Calculated properties

With RPBE, we obtain for the GaCl adsorption complex on clean Cu(111) (intact molecule, surface coverage 1.14 nm^-2) a shortest bond from adsorbate Ga to surface Cu of 2.47 Å.